We ran PBEsol+DMFT on Y2AlCo3 in R-3m and found that its largest paramagnetic-state d-shell local moment at long times is 0.245 μ_B, its maximum equal-time d-shell moment is 1.443 μ_B and its QP mass enhancement is 1.448.

When a neutral missing Zn atom (VZn) in rhombohedral Ca1 Ni1 Sr1 Zn1 in R3m, rhombohedral (28-atom cell) is calculated with PBEsol+DMFT, the largest paramagnetic-state d-shell local moment at long times is 0.026 μ_B and the maximum equal-time d-shell moment is 0.836 μ_B.

We ran PBEsol+DMFT on V3MoN4 in P-6m2 and found that its largest paramagnetic-state d-shell local moment at long times is 0.080 μ_B, its maximum equal-time d-shell moment is 1.672 μ_B and its QP mass enhancement is 1.202.

When ZrNiGe in P4/nmm is calculated with PBEsol+DMFT, the largest paramagnetic-state d-shell local moment at long times is 0.116 μ_B, the maximum equal-time d-shell moment is 1.004 μ_B and the QP mass enhancement is 1.302.

We ran PBEsol+DMFT on orthorhombic N2 Si1 Ti4 in Cmcm, orthorhombic and found that its largest paramagnetic-state d-shell local moment at long times is 0.102 μ_B, its maximum equal-time d-shell moment is 1.552 μ_B and its QP mass enhancement is 1.179.

We ran PBEsol+DMFT on tetragonal S4 Ti5 in I4/m, tetragonal and found that its largest paramagnetic-state d-shell local moment at long times is 0.207 μ_B, its maximum equal-time d-shell moment is 1.623 μ_B and its QP mass enhancement is 1.245.

When the tetragonal Co3 Ni2 Pd1(110) surface in P4/mmm, tetragonal (5.3 Å film) is calculated with PBEsol+DMFT, the largest paramagnetic-state d-shell local moment at long times is 1.825 μ_B and the maximum equal-time d-shell moment is 1.946 μ_B.

We ran PBEsol+DMFT on a neutral Si vacancy in Fe5Al4Si in P4/mmm (40-atom cell) and found that its largest paramagnetic-state d-shell local moment at long times is 0.595 μ_B and its maximum equal-time d-shell moment is 1.745 μ_B.

We ran PBEsol+DMFT on the tetragonal Fe1 Sc4 Zn3(110) surface in P4/mmm, tetragonal (4.5 Å film) and found that its largest paramagnetic-state d-shell local moment at long times is 0.300 μ_B, its maximum equal-time d-shell moment is 1.777 μ_B and its QP mass enhancement is 1.070.

We ran PBEsol+DMFT on Hf4CoP in P4/mcc and found that its largest paramagnetic-state d-shell local moment at long times is 0.109 μ_B, its maximum equal-time d-shell moment is 1.434 μ_B and its QP mass enhancement is 1.052.

When orthorhombic Cr1 S3 Sb1 in Pnma, orthorhombic is calculated with PBEsol+DMFT, the largest paramagnetic-state d-shell local moment at long times is 3.109 μ_B and the maximum equal-time d-shell moment is 3.319 μ_B.

We ran PBEsol+DMFT on monoclinic Nb2 Se6 W1 in C2/m, monoclinic and found that its largest paramagnetic-state d-shell local moment at long times is 0.058 μ_B, its maximum equal-time d-shell moment is 1.690 μ_B and its QP mass enhancement is 1.043.